Calculated properties

Calculations on the reaction SiH2Cl2(g) → SiHCl2* + H* (dissociative adsorption) at the two atoms of one dimer (bare Si and bare Si) on otherwise H-terminated Si(001)-(2×1) (2.36 nm² simulation cell) with HSE06-D3(BJ)//r2SCAN+rVV10 with a ωB97M-V cluster correction (remark: not checked against measurements) yield a binding energy before reaction (negative if bound) of -0.40 eV and a product energy referenced to the separated reactants of -2.54 eV.

Calculations on the etch step (*O)2Si(CH3)2 + HCl(g) → (*O)2SiCl(CH3) + CH4(g) (HCl replacing CH3) on a-SiO2 (4.1 Si-CH3/nm²) (attack on the 1.84 Å bond of the Si with pre-reaction bonds to O (1.64, 1.65 Å) and C (1.84, 1.85 Å), in a cell of 1.45 nm²) with r2SCAN+rVV10 (remark: not checked against measurements; one patch of a glass that a learned potential made; one site of one small amorphous model) yield a binding energy of the reactant to the surface (negative if bound) of -0.32 eV.